Calculated properties

RPBE on r2SCAN geometries gives the recoil ejection of SiF from the surface of initially bare β-Si3N4(10-10), then modified (added HF: 0.8 per nm²) (kick along the outward normal to the group SiF as a whole, which has 3 Si-N bonds to the surface and whose Si lies 1.58 Å below the highest atom, 1.32 nm² cell at 0 K) (remark: not checked against measurements) a frozen-atom removal energy (to take neutral SiF far away with every atom frozen) of 10.99 eV.
r2SCAN+rVV10 gives a Cl atom (in ClF2; bonded to 2 F, and to O of the surface) of reacted ClF3 (split into ClF2 (on O) and F (on Hf)) on fluorinated monoclinic HfO₂(001) surface with 7.6 bridging F atoms per nm² (coverage 0.95 per nm²) (remark: one of several forms of this termination; the surface is metastable, as it has a lower form; other products may be lower) a shortest bond length Cl-F of 1.65 Å, a longest bond length Cl-F of 1.71 Å, a bond length Cl-O (to the surface) of 1.85 Å and a height above the adsorbate-free surface's top heavy atom of 1.6 Å.
DFT (PBEsol) gives a 4-atom Zn cluster on bare rutile TiO2(110) (unreacted with the surface) (remark: the same calculation in r2SCAN+rVV10 missed its lab check; depends on the slab's thickness; the flat form isn't level) an energy of the heaped or upright form less the flat-lying form of 0.47 eV.
transition-state theory on HSE06-D3(BJ)//r2SCAN+rVV10 gives the etch step (*O)3SiF + H2O(g) → (*O)2SiF(OH) + *OH (H2O breaking the Si-O back bond) on amorphous SiO2 with 4.1 F per nm² (at the Si that starts bonded to F at 1.56, O at 1.61, O at 1.62 and O at 1.64 Å, whose 1.62 Å bond breaks, 1.45 nm² cell) (remark: r2SCAN+rVV10 missed its lab check on barriers; one patch of a glass that a learned potential made; one site of one small amorphous model; the surface is metastable, as it has a lower form) a log10 of the rate of crossing the barrier in s⁻¹ (from the gas at 1 Torr, per free site, 25 °C) of -14.9, a log10 of the rate of crossing the barrier in s⁻¹ (from the gas at 1 Torr, per free site, 250 °C) of -7.7, a log10 of the rate of crossing the barrier in s⁻¹ (from the gas at 1 Torr, per free site, 600 °C) of -3.8, a log10 of the rate constant of crossing the barrier in s⁻¹ (from the adsorbed state, 25 °C) of -8.5 and a log10 of the rate constant of crossing the barrier in s⁻¹ (from the adsorbed state, 250 °C) of -0.1.
r2SCAN meta-GGA predicts that a Ga atom (neighbours O at 1.86, 1.88, 1.92, 2.01, 2.12 and 2.17 Å; nearest metal Ga at 2.93 Å; 3.55 Å from the defect) at interstitial H (charge +1; as a hydroxyl; nearest metals Ga at 2.4 Å, Ga at 2.5 Å, Zn at 2.5 Å, Ga at 2.6 Å and Ga at 3.4 Å) in gallium zinc oxide (amorphous, 2 Ga per 1 Zn) (remark: not checked against measurements; a learned potential made the glass; includes a lasting rearrangement of the glass; without the cell's charged background, about 0.2 eV higher per unit of positive charge; with the core hole its sign may differ) has an initial-state Ga 1s binding-energy shift (relative to its element's mean in the defect-free film) of -0.48 eV and an initial-state Ga 1s binding-energy shift (relative to the same atom without the defect) of -0.24 eV.
r2SCAN+rVV10 gives the band of the symmetric Si-Cl stretch of Cl bonded to Si (mixed with the skeletal bend at Si bonded to two Cl, O and Si; the 3rd highest in wavenumber of 3 such; one mode per cell) at the reacting site before the step O-H* + O-Si(SiCl3)Cl2* → (O)2Si(SiCl3)Cl* + HCl (earlier: Si2Cl6 binds at O-H and loses Cl as HCl; SiCl3 = trichlorosilyl) on amorphous InGaZnO₄ surface carrying 6.9 × 10¹⁴ OH/cm² (1.2 nm² cell) (remark: such values missed their lab check in r2SCAN+rVV10; one small patch, and a learned potential made the glass) a harmonic wavenumber of 368 cm-1 and a harmonic wavenumber with D in place of H of 366 cm-1.
r2SCAN meta-GGA gives an isolated 5.38 nm thick (001) slab of tetragonal ZrAl₃ [I4/mmm] (D023 structure, 37 atomic layers, both faces Al-terminated and cut 2.14 Å above the next Al/Zr layer, 300 K, current along [010], by projection on atomic spheres) a share of the ballistic conductance (layer 13 from the top, Al) of 1.3 %, a share of the ballistic conductance (layer 14 from the top, Al) of 0.7 %, a share of the ballistic conductance (layer 15 from the top, Zr) of 5.5 %, a share of the ballistic conductance (layer 16 from the top, Al) of 1.2 %, a share of the ballistic conductance (layer 17 from the top, Zr) of 5.7 % and a share of the ballistic conductance (layer 18 from the top, Al) of 0.7 %.
optB86b-vdW predicts that a bilayer of GaSe-type Ga2SSe (S-Ga-Ga-Se from the bottom) on SnS2 sliding from AbC AbbA to AbC BccB stacking (sites lettered from the bottom, anions in capitals, strained to a common lattice) (remark: not checked against measurements) has a lattice constant of 3.677 Å, a change in the electrostatic potential step (vacuum above minus below) of 5.3 mV and a switchable 2D polarization (half the magnitude of the change in the vertical dipole per area) of 0.023 pC/m.
r2SCAN+rVV10 predicts that a free-standing (010) slab of polar orthorhombic (Pca21) ZrO₂ with 2 cation layers (polar axis c, bare) (remark: not checked against measurements; it may have no barrier to the lower form; only metastable) has a spacing between cation layers 1 and 2 (counted from the surface, mean of both faces) of 2.161 Å.
HISS gives an H interstitial near the HfO₂/GaN(0001) interface (1.1 Å into the amorphous HfO2 from interface 1, the Ga face, (0001), of GaN against HfO2, bonded to 1 O at charge +1, bonded to 1 Ga + 1 Hf at charge -1) (remark: one site in one model; a metastable level in HSE06; the H stays a proton, with its electrons on the stack's own atoms; its depth differs with its charge; the same calculation in HSE06 missed its lab check) a transition level above valence band of GaN (0/-1) of 2.07 eV.
r2SCAN molecular dynamics predicts that the recoil ejection of S from the surface of initially clean Mo(100) with 15.2 S atoms added per nm² (kick along the outward normal to the S atom, which has 3 S-Mo bonds to the surface and is outermost, 0.79 nm² cell at 0 K, one trajectory after a recoil of 6.365 eV) has a kinetic energy of the S along the normal (at 8.87 fs) of 4.99 eV, a kinetic energy of the S along the normal (at 19.84 fs) of 2.84 eV, a kinetic energy of the S along the normal (at 35.14 fs) of 1.30 eV, a kinetic energy of the S along the normal (at 56.75 fs) of 0.67 eV and a kinetic energy of the S along the normal (at 82.22 fs) of 0.41 eV.
B3LYP-D4/C-PCM predicts that the third TS of the aqueous SiF₃-N(CH₃)₂ + H₃PO₄ reaction (Si-N bond-breaking pathway, cluster model of SiCN) (3 further explicit waters, etchant at 1 mol/L, associative path; at this point: H transfer) has a Si-N distance (bond to the leaving group) of 1.968 Å and a magnitude of the imaginary frequency of 411 cm-1.
r2SCAN on HSE06 geometries predicts that C on O's site next to Ge on Ga's site in β-Ga2O3 [C2/m] (charge 0, spin 1/2, on the Ga site with 4 O at a mean 1.84 Å and the O site with 3 Ga at a mean 1.87 Å, about C1 symmetry, nucleus: Ge with 3 O at 1.79 to 1.81 Å and 1 C at 1.83 Å, part of the defect, 1.83 Å from the atom with the most spin) (remark: the isotropic part lacks core polarization) has an isotropic ⁷³Ge hyperfine coupling a of 28.2 MHz and an axial ⁷³Ge hyperfine coupling b (A∥ = a + 2b) of -1.40 MHz.
rev-vdW-DF2//r2SCAN+rVV10 predicts that the reaction O(surface) + 2 HF(g) → 2 F(surface) + H2O(g) on initially bare α-Al2O3(1-102), after replacing 1.6 O per nm² by 2 F each (1.22 nm² cell) (remark: not checked against measurements; a rebuilt layer, which a real surface needn't reach) has a mean reaction energy (from zero up to this coverage) of -2.00 eV and a mean reaction energy (from 0.8 per nm² up to this coverage) of -2.02 eV.
LC-ωPBE-D3(BJ)/SMD//B3LYP-D4 gives the aqueous cleavage of the Si-O bond of Si(OH)2F-OSi(OH)3 (a cluster model of SiO2) by HF2⁻ (6 further explicit waters, etchant at 1 mol/L, an alternative to the lowest path found, associative path) (remark: this method missed its lab check) a Gibbs energy barrier at 25 °C (largest rise from the reactants or any minimum reached first) of 47.1 kJ/mol.
HSE06 hybrid DFT predicts that a copper-for-hafnium substitution in tetragonal HfSiO₄ [I4₁/amd] (charge -2, spin 1/2, about C2v symmetry, nucleus: Hf with 8 O at 2.01 to 2.30 Å, 3.57 Å from the atom with the most spin, mean of 2 alike) has a net spin on the atom (in its Voronoi cell) of 0.000 electrons.